Computed values

At the LAK level, MgAlNO (Pmc21) shows an electron effective mass of 0.33 electron masses.

At the GGA-PBEsol level, brownmillerite dicalcium aluminate (at 8 GPa) shows a volume of 10.7 Å³ per atom.